At the HSE06 level, trigonal ZnTiTeO₆ [P312] shows a calculated Eg of 3.78 eV.
According to LDA, rhombohedral In₂GeS [R-3m] has an E_f of -0.20 eV per atom.
According to HSE06, trigonal CaLaAuCu [P3m1] (same cell size and shape as CaLaIrCu) has a mean density of states in a window of roughly ±0.2 eV centred on EF of 0.666 states/eV per atom and an average band velocity magnitude at EF of 3.682 10⁵ m/s.
According to PBEsol, Nb10CoRh [C2/m] (+1.5% biaxial strain in the (100) plane) has a V/N of 16.7 Å³/atom.
At the PBEsol level, cubic Rb₂RuBr₆ [Fm-3m] shows an elastic modulus C44 of 8.79 GPa, a maximum spin magnetic moment on a single atom of 1.332 μ_B, a Poisson's ratio from the Hill-averaged bulk and shear moduli of 0.300, a longitudinal wave velocity of the polycrystalline aggregate of 2.246 km/s, a S-wave velocity of the polycrystalline material of 1.202 km/s and a Debye temperature ΘD from the average sound velocity of 128.1 K.
At the HSEsol level, Cd3N2 [C2/m] shows a mean density of states in a window of roughly ±0.4 eV centred on EF of 0.044 states/eV per atom.
According to HSE06, monoclinic TiVSi₂ [P2/m] has a calculated Eg of 0.00 eV.
At the rVV10 level, trigonal Ga₄Al₄TeSe₇ [P3m1] (uniaxial strain ε = +2% along [11-20]) shows a V/N of 26.7 Å³/atom.
According to PET-OMAD-S (machine-learned potential), monoclinic MgSc₂HfN₄ [P2/m] (uniaxial strain ∥ [100]: +3%, transverse dimensions constant) (remark: without LO-TO splitting) has a highest optical phonon frequency at Γ of 664 cm-1.
According to PET-MAD-S 1.6 (machine-learned potential), tetragonal Y₄SbS₃ [I4/mmm] (remark: without LO-TO splitting) has a highest optical phonon frequency at Γ of 300 cm-1.
At the PET-OMAD-S (machine-learned potential) level, tetragonal CaAuZn₂Si [I4mm] (remark: without LO-TO splitting) shows a highest optical phonon frequency at Γ of 339 cm-1.
At the r²SCAN level, Ta3Co4Rh [Cmmm] shows a D_calc of 13.71 g cm⁻³, an average nearest-neighbor distance ⟨dNN⟩ of 2.535 angstrom, a unit-cell edge length a of 6.587 angstrom, a length of lattice vector b of 8.050 angstrom, a cell parameter along the c axis of 4.026 angstrom and an average distance between Rh and its 12 nearest neighbours of 2.674 angstrom.